Calculated properties

compound; symmetry; system; theory; remark; electron band mass [m_e]
Bi₃Sb₃S₄Te₅; P1, triclinic; -; r2SCAN+D3(BJ); -; 0.23
SrCa3Sn2O8; Amm2; -; r²SCAN; -; 0.38
Sn₂InSbTe₅; Cmc2₁, orthorhombic; -; rVV10; doubtful; 0.24
Cd₄ZnHgS₃Te₃; Cm, monoclinic; -; r²SCAN; doubtful: the gap is so narrow that the bands may be inverted; 0.09
RbKCa2Sb2; P4mm; -; vdW-DF2; -; 0.21
NaAg₄Cl₅; I4/mmm, tetragonal; -; r²SCAN; -; 0.31
MgTl₂SiTeSe₃; Cm, monoclinic; -; TASK; -; 0.37
NaLiBeGeSe₄; I4̄, tetragonal; -; HSE06; -; 0.67
Sr₂ZnNAs; P2₁/m, monoclinic; -; PBEsol; -; 0.64
La2Si2O7; C2/m; -; PBEsol; -; 0.61
HgIn₂PbCl₄; C2/m, monoclinic; -; r²SCAN; -; 0.41
BiI₂Br; P1, triclinic; -; LDA; -; 0.50
Cu₂InAlTe₄; I4̄2m, tetragonal; -; HSE06; -; 0.12
Hf₃Zr₂S₄Se₆; Cm, monoclinic; -; r2SCAN+D3(BJ); doubtful; 0.55
Sr₂SnTe₃; C2/c, monoclinic; -; r²SCAN; -; 0.22
Al₄Te₄BrClI₂; P1, triclinic; -; EV93; -; 0.41
Sr₄PbS₅; I4/mmm, tetragonal; -; r2SCAN+rVV10; -; 0.23
Na₄Lu₄SeS₇; R3m, rhombohedral; -; r²SCAN; -; 0.51
Cs₃K₃Te₂SSe₃; R3, rhombohedral; -; LDA; -; 0.34
Pb₂Sn₆Se₅S₃; Cm, monoclinic; -; GLLB-SC; -; 0.21
K2AgAuSeS; Cm; -; HSE06; -; 0.23
SrCdAsI; R3̄m, rhombohedral; two-dimensional (2D) nanosheet, layer number N = 1; r2SCAN+D4; -; 0.10
SrPtO₃; R3̄, rhombohedral; -; HSE06; -; 3.06
NaTaBr₆; C2/m, monoclinic; -; HISS+SOC; doubtful; 1.51